Computed values

DFT-LDA run on Ge2BiAsTe5 [Cm] (remark: doubtful: the gap is so narrow that the bands may be crossed or inverted) finished: theoretical lowest direct bandgap = 0.303 eV